{"compound": "HfZr2Ti3N6", "space_group": "Cm", "method": "MACE-MPA-0 (machine-learned potential)", "remark": "without LO-TO splitting", "highest Γ-point phonon frequency [cm-1]": 543}
{"compound": "CuPt5Mn6", "space_group": "Pmmm, No. 47", "method": "PET-OMat-S (machine-learned potential)", "remark": "without LO-TO splitting", "highest Γ-point phonon frequency [cm-1]": 249}